First-principles data

Formula, Case, Method, Remark, Result
wurtzite gallium mononitride, "Ca at the Ga position, charge +1, spin 1, about Cs symmetry, nucleus: Ga with 4 N at 1.93 to 1.95 Å, 3.4 Å from the atom with the most spin, mean of 2 alike", r2SCAN on HSE06 geometries, -, quadrupole coupling eQVzz/h of ⁶⁹Ga -3.35 MHz; net spin on the atom (in its Voronoi cell) -0.002 electrons
"germanium (110) surface, fully hydrogen-terminated with one H per top Ge atom, after adsorbing 2.9 HCl per nm²", simulation cell with a 1.36 nm² cross-section parallel to the surface, HSE06//r2SCAN+rVV10, "a rebuilt layer, which a real surface needn't reach; r2SCAN+rVV10 missed its lab check on level shifts", highest occupied level of the slab's upper half (relative to vacuum) -5.41 eV; lowest unoccupied level of the slab's upper half (relative to vacuum) -3.81 eV